First-principles data

| Compound | Symmetry | System | Method | Remark | Quadrupole coupling eQVzz/h of ⁹¹Zr [MHz] | Field-gradient asymmetry η |
|---|---|---|---|---|---|---|
| monoclinic ZrO2 | P21/c, No. 14 | complex of a fluorine substitutional on oxygen and an yttrium substitutional on zirconium, charge -1, spin 1/2, on the O site with 3 Zr at a mean 2.09 Å, about C1 symmetry, nucleus: Zr with 6 O at 2.09 to 2.30 Å and 1 F at 2.18 Å, with the most spin | HSE06 hybrid DFT | not checked against measurements | -17.3 | 0.48 |